The band of the torsion of OH bonded to Hf (the lower in wavenumber of 2 such; one mode per cell) at the reacting site after the step O-Hf(C5H5)(NMe2)(OH)* + H2O → O-Hf(C5H5)(OH)2* + HNMe2 (earlier: HfCp(NMe2)3 binds at O-H and loses NMe2 as HNMe2, then H2O replaces the grafted group's NMe2 with OH, releasing HNMe2) on α-cristobalite SiO₂(101) surface with 4.9 single silanol groups per nm² (cell area 1.6 nm²) was studied in r2SCAN+rVV10 (remark: not checked against measurements; the product may have lower forms; less sure, as it couples to atoms that were held), where its infrared band strength per cell for out-of-plane polarisation equals 50 km/mol.